Simulation summary

According to GGA-PBE, ordered Hf0.25Zr0.75O2 (Amm2, No. 38) has a longest distance from Hf to its first shell of neighbours of 2.074 Å. At the GGA-PBE level, hafnium titanium molybdenum silicide (Hf2TiMoSi2) (P21/m, No. 11) ((010) in-plane biaxial strain of -2.4%) shows a longest distance from Hf to its first shell of neighbours of 3.121 Å and a strain normal to the (010) plane of 2.845 %. According to GGA-PBEsol, HfZr2TiO8 (C222) has a longest distance from Hf to its first shell of neighbours of 2.075 Å. At the r²SCAN+D3(BJ) level, hafnium niobium sulfide (Hf3NbS8) (P2/m, No. 10) (+3% uniaxial deformation along [010]) shows a longest distance from Hf to its first shell of neighbours of 2.551 Å and a mean transverse strain of -0.558 %. At the GGA-PBEsol level, HfO2 (Pca21) (-1.5% biaxial strain in the (001) plane) shows a longest distance from Hf to its first shell of neighbours of 2.195 Å and a strain normal to the (001) plane of 1.020 %. At the GGA-PBEsol level, ordered Hf0.5Zr0.5O2 (Pc, No. 7) shows a longest distance from Hf to its first shell of neighbours of 2.221 Å. According to PBE+D3(BJ), HfPtS2Se2 (Pm, No. 6) (-2% uniaxial deformation along [010]) has a longest distance from Hf to its first shell of neighbours of 2.708 Å. At the GGA-PBEsol level, hafnium zirconium titanium silicide (HfZrTi2Si4) (Pm, No. 6) ((001) in-plane biaxial strain of +1.2%) shows a longest distance from Hf to its first shell of neighbours of 2.811 Å and a strain normal to the (001) plane of -0.990 %. According to GGA-PBE, hafnium titanium chromium nitride (Hf2TiCrN4) (P2/m, No. 10) ((100) in-plane biaxial strain of -1.5%) has a longest distance from Hf to its first shell of neighbours of 2.213 Å and a strain normal to the (100) plane of 1.220 %. According to r²SCAN, HfSnTe2Se2 (C2, No. 5) (-1.5% uniaxial deformation along [100]) has a longest distance from Hf to its first shell of neighbours of 2.741 Å. According to GGA-PBEsol, hafnium tin oxide (HfSn3O8) (P2/m, No. 10) ((001) in-plane biaxial strain of +2.4%) has a longest distance from Hf to its first shell of neighbours of 2.090 Å and a strain normal to the (001) plane of -3.092 %. According to GGA-PBEsol, ordered Hf0.25Zr0.75N (C2/m, No. 12) (-2.4% uniaxial deformation along [100]) has a longest distance from Hf to its first shell of neighbours of 2.253 Å and a mean transverse strain of 0.655 %. According to GGA-PBEsol, hafnium zirconium titanium nitride (HfZr2Ti2N5) (Immm, No. 71) has a longest distance from Hf to its first shell of neighbours of 2.213 Å. According to GGA-PBE, hafnium titanium silicide (Hf4Ti4Si5) (Cmmm, No. 65) ((001) in-plane biaxial strain of -1.5%) has a longest distance from Hf to its first shell of neighbours of 3.260 Å and a strain normal to the (001) plane of 1.464 %. According to GGA-PBE, HfTiN (Pmn21) (+2.4% uniaxial strain along [010]) has a longest distance from Hf to its first shell of neighbours of 2.253 Å and a mean transverse strain of -0.924 %. At the GGA-PBE level, HfGeSiN4 (Cm) (-1.2% biaxial strain in the (001) plane) shows a longest distance from Hf to its first shell of neighbours of 2.232 Å and a strain normal to the (001) plane of 0.906 %. At the PBE+D3(BJ) level, ordered Hf0.75Zr0.25S2 (C2/m, No. 12) (+1% uniaxial deformation along [001]) shows a longest distance from Hf to its first shell of neighbours of 2.546 Å and a mean transverse strain of -0.171 %. According to LDA, hafnium cobalt platinum silicide (Hf2CoPtSi4) (Pm, No. 6) ((001) in-plane biaxial strain of +3%) has a longest distance from Hf to its first shell of neighbours of 3.195 Å and a strain normal to the (001) plane of -2.614 %. According to r²SCAN, hafnium zirconium nitride (HfZr5N6) (C2/m, No. 12) ((010) in-plane biaxial strain of +0.75%) has a longest distance from Hf to its first shell of neighbours of 2.261 Å and a strain normal to the (010) plane of -0.511 %. At the r²SCAN level, HfZrGe2O8 (P2, No. 3) ((100) in-plane biaxial strain of -0.5%) shows a longest distance from Hf to its first shell of neighbours of 2.078 Å and a strain normal to the (100) plane of 0.591 %. According to PBE+D3(BJ), Hf2ZrSe4Te2 (C2/m, No. 12) ((100) in-plane biaxial strain of +3.6%) has a longest distance from Hf to its first shell of neighbours of 2.901 Å and a strain normal to the (100) plane of -1.415 %. At the r²SCAN level, HfZr2TiN4 (C2/m) (-1% uniaxial strain along [001]) shows a longest distance from Hf to its first shell of neighbours of 2.216 Å and a mean transverse strain of 0.269 %. According to LDA, lead hafnium titanium oxide (Pb3HfTi2O9) (Cmmm, No. 65) (at a pressure of 8 GPa) has a longest distance from Hf to its first shell of neighbours of 2.026 Å and a change in volume of -3.755 %. According to GGA-PBE, the Hf-V-Mn compound HfVMn (Imma, No. 74) (-2% uniaxial deformation along [001]) has a longest distance from Hf to its first shell of neighbours of 3.099 Å and a mean transverse strain of 0.746 %. According to GGA-PBEsol, the Hf-Zr-Sn compound Hf4Zr3Sn (Pmm2, No. 25) (-1.5% uniaxial deformation along [010]) has a longest distance from Hf to its first shell of neighbours of 3.212 Å and a mean transverse strain of 0.454 %. At the GGA-PBE level, Co4HfNbSi4 (Cmmm) (+1.6% biaxial strain in the (010) plane) shows a longest distance from Hf to its first shell of neighbours of 3.045 Å and a strain normal to the (010) plane of -1.221 %. According to GGA-PBEsol, Hf2SnGeO8 (Immm, No. 71) (-1.2% uniaxial deformation along [100]) has a longest distance from Hf to its first shell of neighbours of 2.089 Å and a mean transverse strain of 0.397 %. At the GGA-PBE level, Hf2Zr3Se10 (C2/m) (+0.75% uniaxial strain along [010]) shows a longest distance from Hf to its first shell of neighbours of 2.930 Å and a mean transverse strain of -0.276 %. According to GGA-PBEsol, chromium titanium hafnium nitride (CrTiHfN3) (Imm2, No. 44) ((001) in-plane biaxial strain of -1%) has a longest distance from Hf to its first shell of neighbours of 2.208 Å and a strain normal to the (001) plane of 0.797 %. According to GGA-PBEsol, ordered Hf0.5Ti0.5O2 (P21, No. 4) ((001) in-plane biaxial strain of +1.6%) has a longest distance from Hf to its first shell of neighbours of 2.214 Å and a strain normal to the (001) plane of -1.226 %. At the GGA-PBEsol level, hafnium tantalum carbide (HfTa4C5) (C2/m, No. 12) (-0.8% uniaxial deformation along [010]) shows a longest distance from Hf to its first shell of neighbours of 2.260 Å and a mean transverse strain of 0.191 %. According to GGA-PBE, hafnium tungsten oxide (HfWO5) (Pmn21, No. 31) (at a pressure of 10 GPa) has a longest distance from Hf to its first shell of neighbours of 2.078 Å and a change in volume of -5.368 %.